Computed values

1. YPt2Al in P63/mmc: DFT-r2SCAN K0 137 GPa